Computed values

- ScRhPt2 (P4/mmm, #123), -1% uniaxial strain along [100]: revTPSS near-Fermi-level density of states (DOS, window half-width ≈ 0.2 eV) 0.791 states/eV per atom, mean Fermi speed 4.436 10⁵ m/s, strain energy per atom 1.145 meV/atom, applied uniaxial stress (σ > 0 for tension) -2.186 GPa